DFT results

Task: estimate the r2SCAN+rVV10 result for a film of cubic Laves phase NdMg2(111) on hexagonal K3Sb(0001) (remark: this method failed a lab check: work of separation).
Answer: work of separation 0.861 J m⁻²

Q: What does DFT-r2SCAN give for Ta4Ni2O in Fd-3m (remark: the crystal is unstable)?
A: The energy released on reaction with solid magnesium is 3.30 eV per Mg atom.

Q: What does r2SCAN+rVV10 give for a film of NaCl-type LiI(100) on cubic InP(100)?
A: The work of separation is 0.565 J m⁻², the shortest film–substrate distance is 2.62 Å and the dipole-induced potential shift at the interface is -0.0667 eV.

Task: estimate the DFT-r2SCAN result for Al3Hf8Y in P4/mmm.
Answer: magnetic moment 0.00 μ_B/atom

Task: estimate the r2SCAN+rVV10 with HSE06 band edges result for rhombohedral AlF3(01-12) on top of rhombohedral InGaZnO4(11-20).
Answer: hole barrier from AlF3 into InGaZnO4 -4.06 eV and electron barrier from InGaZnO4 into AlF3 3.70 eV

Q: What does r2SCAN+rVV10 with HSE06 band edges give for Fd-3m Si(110) on P21/c Ba2TiO4(10-1)?
A: The hole barrier from Si into Ba2TiO4 is 3.57 eV and the electron barrier from Ba2TiO4 into Si is -1.08 eV.

Task: estimate the GW (G0W0 from r2SCAN) result for MgZnIn2N2S2 in Pca21 (start: r²SCAN).
Answer: theoretical band-gap energy 1.72 eV

Q: What does r2SCAN+rVV10 with HSE06 band edges give for cubic YN(100) on top of cubic LaAlO3(100)?
A: The hole barrier from YN into LaAlO3 is 3.02 eV and the electron barrier from LaAlO3 into YN is -0.781 eV.

Q: What does r2SCAN+rVV10 with HSE06 band edges give for a film of trigonal Ti3O(0001) on B3 AlSb(111)B (remark: this method failed a lab check: a barrier's change between two metals on one substrate)?
A: The electron Schottky barrier is 1.31 eV and the hole Schottky barrier is 0.247 eV.

Task: estimate the HSE06 with spin–orbit coupling result for the SiGe (Ge fraction 0.90625)/Si heterojunction grown on Si(001).
Answer: electron barrier from Si0.09375Ge0.90625 into Si -0.343 eV, hole barrier from Si0.09375Ge0.90625 into Si 0.953 eV, theoretical band gap Eg of Si0.09375Ge0.90625 0.513 eV and theoretical band gap Eg of Si 1.12 eV

Task: estimate the r2SCAN+rVV10 with HSE06's edges result for InNi3Sn in R-3m (partner: GaN(10-10)).
Answer: electron barrier height Φe of the Schottky contact to GaN(10−10), calculated with r2SCAN+rVV10 and HSE06 band-edge positions 1.58 eV and p-type Schottky barrier height on GaN(10−10) (r2SCAN+rVV10 with HSE06 band edges) 1.66 eV

Q: What does r2SCAN+rVV10 with HSE06 band edges give for α-CaF2(111) on top of α-Bi2Ti4O11(20-1), coincidence cell 2?
A: The hole barrier from CaF2 into Bi2Ti4O11 is -3.13 eV and the electron barrier from Bi2Ti4O11 into CaF2 is 2.81 eV.